DFT results

αII-VO₅P by r2SCAN+U -> density 3.37 g/cm³, energy above competing phases -65 meV/atom
Ti₄La₂O₁₁ in P2₁ by r2SCAN meta-GGA -> density 5.47 g/cm³, energy above competing phases 102 meV/atom, cohesive energy 6.84 eV/atom
Sc₂YO₄ in Cmcm by r2SCAN meta-GGA -> density 4.86 g/cm³, energy above competing phases 32 meV/atom, cohesive energy 7.01 eV/atom, states at Fermi level 0.14 per eV per atom
Ti₄Sb₂O in I4/mmm by r2SCAN meta-GGA -> density 6.19 g/cm³, energy above competing phases 80 meV/atom, cohesive energy 4.92 eV/atom, states at Fermi level 0.74 per eV per atom